We ran HSE06 on an interstitial O2 molecule in amorphous Ga-Zn oxide (Ga:Zn = 2:1) (remark: a learned potential made the glass; not checked against measurements, and a related check on crystals missed) and found that its std. dev. of the (0/-2) CTL over sites bordering voids is 0.32 eV, its std. dev. of the (0/-1) CTL over sites bordering voids is 0.46 eV and its std. dev. of the (-1/-2) CTL over sites bordering voids is 0.32 eV.